{"compound": "YAl2", "space_group": "P6/mmm", "system": "+2% biaxial strain in the (0001) plane, other dimensions held", "method": "r2SCAN", "remark": "without LO-TO splitting", "highest Γ-point phonon frequency [cm-1]": 340}
{"compound": "trigonal ordered Ga2.5Al0.5N2Sb", "space_group": "P3m1", "method": "r2SCAN", "remark": "without LO-TO splitting", "highest Γ-point phonon frequency [cm-1]": 686}